vdW-DF3-opt1 gives a Ti-for-Pd substitution (site 2 of 2) in D022 Pd3Nb (#139) (on 1 of 27 sublattice sites) a N(E) within ~0.4 eV of EF of 0.665 states/eV per atom.